Compound & Case & Method & Remark & Result \\
\hline
CCHCHC on Ir(111) with 3.9 preadsorbed N atoms per nm² & supercell area of 1.03 nm² & rev-vdW-DF2 & - & net Bader charge on the adsorbate -0.61 e; work function change on adsorption -0.57 eV; highest harmonic wavenumber of the adsorbate 3079 cm-1 \\
(CH$_3$)$_3$CNH$_2$ adsorbed on Rh(111) precovered with 1.3 hfac per nm² & 1.57 nm² cell, hfac: hexafluoroacetylacetonate & rev-vdW-DF2 & - & net Bader charge on the adsorbate 0.31 e; work function change on adsorption -0.68 eV; highest harmonic wavenumber of the adsorbate 3326 cm-1 \\
Ti(CH3NCH2)(N(CH3)2) adsorbed on Al-terminated Al3Ti(110) precovered with 8.6 C per nm² & supercell area of 1.4 nm² & rev-vdW-DF2 & the surface itself rearranges; the layer rearranges into a higher form than its reference, and a lower one may exist; the layer has a lower arrangement that the search missed; may include a further rebuilding of the surface & net Bader charge on the adsorbate -0.57 e; work function change on adsorption -0.46 eV; highest harmonic wavenumber of the adsorbate 3026 cm-1 \\
NiCl adsorbed on the Cl-precovered (7.5 nm⁻²), Al/Ni-terminated NiAl(110) surface & supercell area of 0.94 nm² & rev-vdW-DF2 & - & net Bader charge on the adsorbate -1.02 e; work function change on adsorption 0.76 eV; highest harmonic wavenumber of the adsorbate 423 cm-1 \\
HCOOH on chd-precovered Ru(10$\bar{1}$5) (1.2 chd/nm²) & 1.69 nm² cell, chd: 1,3-cyclohexadiene & rev-vdW-DF2 & - & net Bader charge on the adsorbate -0.51 e; work function change on adsorption 0.05 eV; highest harmonic wavenumber of the adsorbate 3411 cm-1 \\
NH$_2$ on Mo(321) with 14.4 preadsorbed NH per nm² & supercell area of 1.11 nm² & rev-vdW-DF2 & the search may have missed a lower arrangement of the layer & net Bader charge on the adsorbate -0.47 e; work function change on adsorption -0.33 eV; highest harmonic wavenumber of the adsorbate 3435 cm-1 \\
SiH$_3$SiH adsorbed on the (010) surface of NiSi with mixed Ni/Si termination (lattice parameters b < a < c) & - & rev-vdW-DF2 & - & net Bader charge on the adsorbate 0.13 e; work function change on adsorption (one adsorbate per 1.16 nm²) -0.13 eV; highest harmonic wavenumber of the adsorbate 2125 cm-1 \\
Al(CH3CH(CH2)CH3)3 adsorbed on Al-terminated RuAl(100) precovered with 1.2 chd per nm² & 1.61 nm² cell, chd: 1,3-cyclohexadiene & rev-vdW-DF2 & - & net Bader charge on the adsorbate -0.14 e; work function change on adsorption -0.25 eV; highest harmonic wavenumber of the adsorbate 3000 cm-1 \\